Calculated properties

Compound, Symmetry, Case, Method, Remark, Result, measured
Cd₃S₂Se, P3m1, "neutral vacancy on the S sublattice (site 4 of 4), 36-atom cell, from the pure elements", DFT (PBE), -, formation energy 2.75 eV, -
rutile SnO2, P42/mnm, "(100) surface, 4.8 Å film", hybrid DFT (HSE06), -, calculated band gap 3.17 eV, SnO2 (P42/mnm): band gap = 3.6 eV (n-type)
willemite-II trisilicon tetranitride, -, "neutral Si on the N site, 28-atom cell, Si-rich", DFT (PBEsol), doubtful: it includes the strain energy of another functional's geometry, formation energy 5.53 eV, -
cadmium zinc oxide (CdZn₃O₄), Cm, "(010)-oriented surface, 5.0 Å film", DFT (PBE), -, electron affinity 4.33 eV, -
copper tin oxide (CuSnO₂), P4mm, "nanosheet, 3 layers", rev-vdW-DF2, -, mean distance to the nearest neighbour 2.022 Å; height between the outermost atoms 10.45 Å; mean spacing of the layers 4.442 Å, -
CuPt-ordered InGaAs₂, -, "(112̄0)-oriented surface, 10.6 Å film", DFT (r2SCAN), doubtful: it includes the strain energy of another functional's geometry, surface energy 0.58 J/m², -
Hf₃CN₂, C2/m, "(100)-oriented surface, 14.6 Å film", DFT (PBE), -, surface energy 3.38 J/m², -
titanium iridium oxide (TiIrO₄), Pmmm, "substitutional N on the O site (next to 1 Ir and 2 Ti), 1 in 16", SevenNet-l3i5 (machine-learned potential), -, substitution energy 3.35 eV, -
Ga₄Te₂SeS, P3m1, -, MACE-MPA-0+D3(BJ) (machine-learned potential), -, elastic constant C44 12.55 GPa; Poisson's ratio (Hill average) 0.268, -
cadmium magnesium zinc oxide (CdMg₂ZnO₄), Pm, -, DFT (PBEsol), -, electron effective mass 0.24 electron masses, -
PdCuSn2, Pnnm, -, PET-OMat-S (machine-learned potential), -, volume 20.0 Å³ per atom, -
aluminum indium gallium oxide (Al₂InGaO₆), R3, "neutral vacancy on the O sublattice (3-fold site), 40-atom cell", r2SCAN0, -, calculated widest gap near the Fermi level 4.305 eV; calculated gap between filled and empty levels 4.305 eV, -